| formula | space group | system | method | remark | result |
|---|---|---|---|---|---|
| YBi(PO<sub>4</sub>)<sub>2</sub> | I-4m2, #119 | vanadium at the Y position | r2SCAN with HSE06 band edges | further charges may be stable | emission FWHM at room temperature for electron capture in charge state 0 0.75 eV |
| AlGeO<sub>3</sub> | P-31m, #162 | Cl at the O position | r2SCAN with HSE06 band edges | further charges may be stable | emission bandwidth at room temperature for hole capture by a center of charge -1 0.67 eV |